Calculated properties

When WMo3N4 (C2/m) (+1.5% biaxial strain in the (001) plane) is calculated with PET-OMAD-S (machine-learned potential), the elastic strain energy is 9.553 meV atom⁻¹ and the average in-plane normal stress (+ tensile, − compressive) is 10.28 GPa.